{"formula": "TaN", "sg": "P-62m", "case": "(10-10) surface, 6.0 Å film", "xc": "PET-MAD-S 1.6 (machine-learned potential)", "E_surf [J/m^2]": 3.43}
{"formula": "BaPtSi3", "sg": "I4mm", "case": "Ir atom occupying a Pt lattice site (Ir_Pt), site fraction 1/5", "xc": "SevenNet-0 (machine-learned potential)", "substitution energy [eV]": 0.32}
{"formula": "ZrV2H4", "sg": "I41/a", "xc": "r²SCAN", "near-Fermi-level density of states (DOS, window half-width ≈ 0.4 eV) [states/eV per atom]": 0.461}
{"formula": "B2 cobalt monoaluminide(1 1 0)", "sg": "Pm-3m", "case": "slab thickness = 4.0 Å", "xc": "RPBE", "remark": "doubtful: it includes the strain energy of another functional's geometry", "E_surf [J/m^2]": 2.08}
{"formula": "CoPt2Ni(1 1 0)", "sg": "Pmmm", "case": "slab thickness = 4.4 Å", "xc": "PBE", "average nearest-neighbor distance ⟨d_NN⟩ [angstrom]": 2.564, "slab thickness d between the centres of the outermost atoms [angstrom]": 2.200, "shortest interatomic distance [angstrom]": 2.519}
{"formula": "Na2Cd3S4", "sg": "P-43m", "case": "Sr atom occupying a Na lattice site (Sr_Na) (site 2 of 2), site fraction 1/8", "xc": "PBEsol", "unit-cell parameter a [angstrom]": 6.107, "average bond length at the dopant site (4 nearest neighbors) [angstrom]": 2.809, "volume change per atom [%]": 2.735}
{"formula": "AgAl", "sg": "R-3m", "xc": "PBE", "remark": "doubtful", "near-Fermi-level density of states (DOS, window half-width ≈ 0.4 eV) [states/eV per atom]": 0.349}
{"formula": "Ga3Se2S", "case": "sheet", "xc": "MACE-MPA-0 (machine-learned potential)", "remark": "doubtful: the cell and its end members may not have kept one structure", "alloy formation energy referenced to the corresponding GaSe and GaS sheets [meV per atom]": 6.227}
{"formula": "ordered Ge0.5Si0.5O2(1 0 0)", "sg": "Pmn21", "case": "slab thickness = 5.6 Å", "xc": "HSE06@PBE", "EA [eV]": 4.79}
{"formula": "TiTaSi4", "sg": "P2/c", "case": "(010) surface, 8.6 Å film", "xc": "PBEsol", "average nearest-neighbor distance ⟨d_NN⟩ [angstrom]": 2.543, "slab thickness d between the centres of the outermost atoms [angstrom]": 6.580, "shortest interatomic distance [angstrom]": 2.516}
{"formula": "Pb3Sn2Se2S3", "sg": "C2/m", "xc": "PBEsol", "ΔH_f [eV per atom]": -0.50}
{"formula": "Mg3Zn3Se5O", "sg": "R3", "case": "neutral missing Zn atom (v_Zn) (site 1 of 3), pure-element reservoirs, 24-atom supercell", "xc": "r²SCAN", "remark": "doubtful: it includes the strain energy of another functional's geometry", "formation energy [eV]": 3.75}
{"formula": "indium(II) telluride (InTe)", "sg": "P63/mmc", "case": "Pb atom occupying an In lattice site (Pb_In), site fraction 1/16", "xc": "LDA", "remark": "doubtful: it includes the strain energy of another functional's geometry", "substitution energy [eV]": 0.92}
{"formula": "Hf2ZrC2N", "sg": "P3m1", "case": "neutral missing Zr atom (v_Zr), biaxial ε_∥ = +2.4% on (0001), 24 atoms/cell", "xc": "PBE", "near-Fermi-level density of states (DOS, window half-width ≈ 0.4 eV) [states/eV per atom]": 0.240}
{"formula": "H12CrN4Cl2I", "sg": "C2/m", "case": "Se atom occupying a Cl lattice site (Se_Cl), site fraction 1/4", "xc": "PBEsol", "unit-cell parameter a [angstrom]": 8.819, "cell parameter along the b axis [angstrom]": 8.000, "cell length c [angstrom]": 8.027, "average bond length at the dopant site (3 nearest neighbors) [angstrom]": 2.321, "volume change per atom [%]": -0.025}
{"formula": "Ge3Si", "sg": "P3m1", "case": "In substituting for Si (site 3 of 3), 1 in 9", "xc": "PBEsol", "calculated HOMO-LUMO energy gap ΔE_HL [eV]": 0.000}